{"formula": "GaSi3Se", "sg": "R3m", "xc": "HSE06+D3", "calculated band gap Eg [eV]": 1.27}